Simulation summary

The removal of one surface atom as SiF4(g) on silicon (100) surface, initially bare with p(2×2) buckled dimers, after adsorption of 3.4 × 10¹⁴ HF molecules/cm² (surface unit cell of 1.18 nm²) was studied in rev-vdW-DF2//r2SCAN+rVV10 (remark: not checked against measurements; an upper bound), where its removal energy (at the easiest site found, with any ligands taken from the surface) equals 4.79 eV.

polar o-phase (Pca21) Hf0.25Zr0.75O2 containing uncompensated O vacancies at a site concentration of 3.12% (0 GPa, Zr24Hf8O62 quasirandom supercell, single configuration, single domain, 1-axis on the long axis, 3-axis on the polarization vector as defined from cubic fluorite) was studied in DFT (PBEsol) (remark: not checked against measurements), where its elastic constant C11 equals 365 GPa, its elastic constant C22 equals 363 GPa, its elastic constant C33 equals 332 GPa, its elastic constant C23 equals 119 GPa, its elastic constant C13 equals 112 GPa and its elastic constant C12 equals 149 GPa.

Within DFT (PBEsol), the band of the Hf-N stretch of N bonded to two C and Hf (mixed with the skeletal bend at CH2 bonded to C and N; the 3rd highest in wavenumber of 3 such; one mode per cell) at the reacting site after the step O-H* + Hf(NEtMe)4 → O-Hf(NEtMe)3* + HNEtMe on Ge(100)-(2×1) with coadsorbed OH and H (one pair per dimer, all OH along one edge of the dimer row) (1.3 nm² supercell) (remark: the product may have lower forms) is found to have a harmonic wavenumber of 385 cm-1.

An O atom (bonded to 1 In and 3 Zn; 2.88 Å from the defect) at an O vacancy (charge +2; the missing O was bonded to 1 In, 1 Ga and 1 Zn; nearest metals Zn at 2.2 Å, Ga at 2.5 Å, In at 2.7 Å, Ga at 3.2 Å and In at 3.4 Å) in a-InGaZnO4 (cooling rate 3 K/ps) was studied in HSE06 on r2SCAN geometries (remark: such values missed their lab check; a learned potential made the glass), where its quadrupole coupling C_Q of ¹⁷O equals -2.72 MHz.

A Ga atom (neighbours O at 1.92, 1.97, 2.00, 2.00 and 2.05 Å; H at 1.78 Å; nearest metal In at 3.01 Å; 1.78 Å from the defect) at interstitial H (charge -1; as H on metal; nearest metals Ga at 1.8 Å, In at 2.0 Å, Ga at 2.8 Å, Ga at 3.0 Å and Ga at 3.2 Å) in amorphous In-Ga-Zn-O (In:Ga:Zn = 2:3:1) was studied in HSE06 ΔSCF on r2SCAN geometries (remark: not checked against measurements; a learned potential made the glass; usually not the lowest form at this charge; without the cell's charged background, about 0.2 eV higher per unit of positive charge), where its core-level Ga 2p binding-energy shift (relative to its element's mean in the defect-free film) equals -0.29 eV.

A surface O atom (bonded to Si, and to Zr of the adsorbate; 0.3 Å below the adsorbate-free surface's top heavy atom) beside the adsorbed product of the step O-Zr(C5H5)(NMe2)2* + NH3 → O-Zr(C5H5)(NH2)(NMe2)* + HNMe2 (earlier: ZrCp(NMe2)3 binds at O-H and loses NMe2 as HNMe2) on hydroxylated α-cristobalite SiO2(101) (single silanols, 4.9 OH/nm²) (adsorbed at a surface density of 0.61 × 10¹⁴ per cm²) was studied in HSE06 ΔSCF on r2SCAN+rVV10 geometries (remark: its lab check passed, but had no case like this; the product may have lower forms), where its core-level O 1s binding energy (from the vacuum level of the adsorbate-free surface, calibrated to one measured line) equals 536.40 eV and its core-level O 1s binding-energy shift (relative to the substrate's own line) equals -1.55 eV.

Within ωB97M-V//ωB97X-D3(BJ), gaseous SiF3 (name: silicon trifluoride) is found to have a change in the cation's energy on relaxing from the neutral's geometry of -1.54 eV and a change in the anion's energy on relaxing from the neutral's geometry of -0.74 eV.

polar orthorhombic (Pca21) HfO2 with Al on 6.25% of the cation sites, Ti on 3.12% of the cation sites and compensating vacancies on 1.56% of the O sites (stress-free, one quasi-random Hf29Al2TiO63 cell, single domain, axis 1 the long one and 3 along the polarization as counted from fluorite) was studied in DFT (PBEsol) (remark: not checked against measurements), where its piezoelectric constant d33,f of a clamped film (along c) equals -3.65 pm/V.

Within transition-state theory on RPBE//r2SCAN+rVV10, the etch step (*N)2(*NH)SiF + HF(g) + HF(g) → (*N)2SiF2···*NH2 + HF(g) (HF adding across the Si-N back bond (to *NH), with a second HF as the proton's relay) on β-Si3N4(0001) with 6.0 OH and 6.0 NH per nm² (1.50 nm² cell) (remark: r2SCAN+rVV10 missed its lab check on barriers; a higher saddle may lie on the way; the products lie above the transition state; the surface is metastable, as it has a lower form) is found to have a log10 of the rate constant of crossing the barrier in s⁻¹ (from the adsorbed state, 25 °C) of -5.9, a log10 of the rate constant of crossing the barrier in s⁻¹ (from the adsorbed state, 250 °C) of 1.5 and a log10 of the rate constant of crossing the barrier in s⁻¹ (from the adsorbed state, 600 °C) of 5.4.

NCCN_ad → 2 CN_ad on Mo(321) was studied in harmonic transition-state theory on r2SCAN+rVV10//rev-vdW-DF2 (remark: the same calculation in rev-vdW-DF2 missed its lab check on barriers), where its log10 of the forward rate constant in s⁻¹ (200 °C) equals 13.0, its log10 of the forward rate constant in s⁻¹ (300 °C) equals 13.0, its log10 of the forward rate constant in s⁻¹ (400 °C) equals 13.0 and its log10 of the backward rate constant in s⁻¹ (300 °C, per site at unit coverages) equals -1.6.

The reaction Ru(tmm)(CO)3 → C7H5O3Ru* + H* (by C-H scission; Ru(tmm)(CO)3 = tricarbonyl(trimethylenemethane)ruthenium) on disordered RuO2 layer on Ru(0001), with 3.8 OH per nm² (a model of ruthenium's native oxide) (1.57 nm² cell) was studied in RPBE//r2SCAN+rVV10 (remark: not checked against measurements; its electronic state is in doubt; one patch of a glass that a learned potential made), where its reaction energy (from the separated reactants to the adsorbed products) equals 2.04 eV.

the gas-phase dissociative electron attachment e⁻ + HfCpF → HfCp + F⁻ was studied in ωB97M-V//ωB97X-D3(BJ) (remark: not checked against measurements; spin-contaminated), where its thermochemical threshold energy at 0 K equals 3.60 eV.

Within r2SCAN-D4//ωB97X-D3(BJ), the gas-phase dissociation SiH3(NHMe) → SiH3 + NHMe (remark: not checked against measurements) is found to have a bond dissociation energy at 0 K of 3.73 eV.

Within optB88-vdW//rev-vdW-DF2, the reaction Al(N(CH3)2)(Cp)* → Al(N(CH3)2)* + (Cp)* on Al-terminated Al3Ta(110) (remark: this method puts whole depositions too far uphill) is found to have a reaction energy (each species adsorbed separately) of 0.63 eV.

Within PBE0-D3(BJ), gaseous BMe2(vinyl) is found to have a dipole moment of 0.36 D, a HOMO energy of -8.06 eV, a calculated HOMO-LUMO gap of 6.68 eV, a zero-point energy of 313.4 kJ/mol, a standard entropy at 298 K of 344 J/(mol K) and a harmonic wavenumber of the strongest infrared band of 1334 cm-1.

the first intermediate in the aqueous cleavage of the Si-Cl bond of SiCl2(OH)-Cl by water (helped by HF) (3 further explicit waters, etchant at 1 mol/L, associative path; at this point: adduct) was studied in B3LYP-D4/C-PCM, where its Si-Cl distance (bond to the leaving group) equals 2.101 Å.

Within HSE06 hybrid DFT, a Ti-for-Ge substitution (TiGe) in argutite (GeO2) (remark: this method missed its lab check on levels) is found to have an emission width at 300 K (hole capture at charge -1) of 0.68 eV.

Within one-shot HSE06 on r2SCAN+rVV10 orbitals and geometries, a free-standing (001) film of 6 cation layers cut from antipolar orthorhombic (Pbca) ZrO2 (indexed on a 10.1 × 5.3 × 5.1 Å cell, bare) (remark: not checked against measurements; the k-mesh can miss a band edge) is found to have an electron affinity (from the bulk band edge, mean of both faces) of 2.39 eV.

Within r2SCAN+rVV10, one Ne atom on free-standing monolayer 1H-WS2 with one S vacancy in the upper face (at the transition state for passing through) is found to have a deformation energy of the sheet of 3.09 eV and a net spin moment of 0.00 μB.

Within harmonic transition-state theory on rev-vdW-DF2, the reaction Al(N(CH3)2)(acac)* → Al(N(CH3)2)* + acac* on Al-terminated θ-CuAl2(001) (acac: acetylacetonate) (remark: this method missed its lab check on barriers; DFT didn't follow the whole path) is found to have a log10 of the forward rate constant in s⁻¹ (200 °C) of 2.7, a log10 of the forward rate constant in s⁻¹ (300 °C) of 4.5 and a log10 of the forward rate constant in s⁻¹ (400 °C) of 5.7.

Within r2SCAN-D4//ωB97X-D3(BJ), the gas-phase DI channel e⁻ + GeHFCl → 2e⁻ + GeFCl⁺ + H (remark: not checked against measurements) is found to have a thermochemical threshold energy at 0 K of 11.87 eV.

the gas-phase dissociative ionization e⁻ + 4-CF3C6H4NH2 → C7H4F3 (SMILES FC(F)(F)c1cc[c]cc1) + NH2⁺ + 2 e⁻ (parent molecule: 4-(trifluoromethyl)aniline) was studied in B2GP-PLYP-D3(BJ)//ωB97X-D3(BJ) (remark: this method's mean absolute error is over its lab check's limit), where its thermochemical threshold energy at 0 K equals 15.61 eV.

Within r2SCAN+rVV10//rev-vdW-DF2, the reaction CH3CH* → CH2CH* + H* on Ru(0001) (remark: the same calculation in rev-vdW-DF2 missed its lab check) is found to have an activation barrier from the adsorbed reactant of 0.26 eV.

Within ωB97M-V//ωB97X-D3(BJ), gaseous FeI(CO)⁺ (cation of: carbonyliodoiron) is found to have a ground-state spin multiplicity of 5.

Within r2SCAN meta-GGA, an unsupported nanowire of diameter 0.8 nm with its axis along [100], made of cubic Al-Sc compound Al3Sc (No. 221) (periodic Al9Sc3 cell of 12 atoms, current parallel to the wire, at 300 K) (remark: not checked against measurements; another spin state competes) is found to have a ballistic conductance of 4.22 G₀, a ballistic conductance per cross-sectional area of 0.653 ×10¹⁵ S/m², a ratio to the bulk's ballistic conductance per area of 1.12 and a ratio to the bulk's conductivity (at the same constant relaxation time) of 0.422.

Within B2GP-PLYP-D3(BJ)//ωB97X-D3(BJ), the gas-phase dissociative electron attachment e⁻ + CdH → Cd + H⁻ (remark: not checked against measurements) is found to have a thermochemical threshold energy at 0 K of 0.11 eV.

Within PBE0-D3(BJ)/SMD//B3LYP-D4, the aqueous-phase reaction between SiH(NH2)2(NHSiH3) and H2O forming SiH3(NH2) and SiH(OH)(NH2)2 (undissociated solutes at 1 mol L⁻¹ in pure water, no explicit solvent molecules) (remark: checked against only a few measurements) is found to have a Gibbs energy of reaction at 25 °C of -37.3 kJ/mol.

Within ωB97X-D3(BJ), gaseous Ir(C2H4)(SiH3)2Cp is found to have a dipole moment of 4.49 D.

Rh (fcc) sigma-3 (112)[1-10] symmetric tilt grain boundary containing H (on a Rh site at a distance of 0.1 Å from the grain boundary plane, 1 solute atom per 0.71 nm² of boundary) was studied in r2SCAN meta-GGA (remark: this method missed its lab check; the solute relaxes over 1 Å off that site), where its segregation energy from an interstitial site in bulk Rh (negative if bound) equals 1.09 eV.

An S atom (bonded to H and C) of gaseous methanethiol (MeSH) (one molecule in free space) was studied in RPBE ΔSCF on r2SCAN+rVV10 geometries, where its core-level S 2p3/2 binding energy (from the vacuum level, calibrated to one measured line) equals 169.45 eV and its core-level S 2p3/2 binding-energy shift (relative to S bonded to 2 H in gaseous H2S) equals -0.75 eV.

the gas-phase dissociative ionization e⁻ + TiCl2(OtBu) → TiCl(OtBu)⁺ + Cl + 2 e⁻ was studied in B2GP-PLYP-D3(BJ)//ωB97X-D3(BJ) (remark: not checked against measurements), where its thermochemical threshold energy at 0 K equals 11.64 eV.

gaseous MoEtCl4⁻ (triplet, anion of: tetrachloro(ethyl)molybdenum) was studied in ωB97X-D3(BJ), where its zero-point energy equals 1.909 eV.